First-principles data

Formula & Case & Theory & Remark & Result \\
\hline
fourth transition state in the aqueous cleavage of the Si-N bond of Si(NH2)2(OH)-NHSiH3 (a cluster model of silicon nitride) by NH2OH (by its O) & 3 further explicit waters, etchant at 1 mol/L, associative path; at this point: Si-N breaks & ωB97M-V/SMD//B3LYP-D4 & - & Wiberg bond index (WBI) for the Si-N bond to the departing group 0.19; IAO atomic charge at the Si centre 1.77 e; IAO charge on the leaving N -0.97 e \\
body-centered cubic tungsten & averaged over orientations, single crystal with fully diffuse surfaces & r²SCAN + a Boltzmann size-effect model & not checked against measurements & resistivity of a 5 nm wide square wire at 295 K 22.2 uOhm cm; resistivity of a 10 nm wide square wire at 295 K 13.6 uOhm cm; resistivity of a 20 nm wide square wire at 295 K 9.19 uOhm cm; resistivity of a 50 nm wide square wire at 295 K 6.54 uOhm cm \\